At the r2SCAN level, rhombohedral O6 Rh2 Sr3 (R-3c, #167) shows an electric field gradient Vzz at Sr of 5.86 ×10²¹ V/m², an EFG asymmetry (Sr) of 0.97, a Sr quadrupolar coupling magnitude of 43.2 MHz, a highest Sr NQR frequency of 6.61 MHz, an electric field gradient Vzz at O of -8.95 ×10²¹ V/m² and an EFG asymmetry (O) of 0.31.

According to r2SCAN+U, TlMoF4 (C2/c) has an electric field gradient Vzz at Tl of -7.96 ×10²¹ V/m², an EFG asymmetry (Tl) of 0.73, an electric field gradient Vzz at Mo of -8.22 ×10²¹ V/m², an EFG asymmetry (Mo) of 0.05, a Mo quadrupolar coupling magnitude of 4.37 MHz and a highest Mo NQR frequency of 1.31 MHz.